Calculated properties

Formula; Symmetry; Method; Result
rhombohedral cerium zinc fluoride CeZnF6; R-3; r2SCAN+U; "density 4.28 g/cm³; energy above competing phases 40 meV/atom"
orthorhombic lutetium copper sulfide LuCu5S4; Pmc2_1; r2SCAN meta-GGA; volume 16.2 Å³ per atom
tetragonal silver gold iodide AgAu2I3; P-42_1m; r2SCAN+rVV10; volume 31.8 Å³ per atom
orthorhombic vanadium molybdenum nickel boride VMo3Ni2B4; Amm2; r2SCAN meta-GGA; bulk modulus 304 GPa
triclinic sodium chromium selenide NaCr5Se8; P-1; r2SCAN meta-GGA; magnetic moment 1.07 μB per atom
tetragonal lead diselenide (PbSe2); I4/mcm; r2SCAN meta-GGA; volume 27.3 Å³ per atom
LaCd2; P6/mmm; r2SCAN meta-GGA; "density 7.48 g/cm³; energy above competing phases -53 meV/atom; cohesive energy 2.44 eV/atom; states at Fermi level 0.77 per eV per atom"
HfZrNi2P2; P-3m1; r2SCAN meta-GGA; "shear modulus 104 GPa; Young's modulus 264 GPa"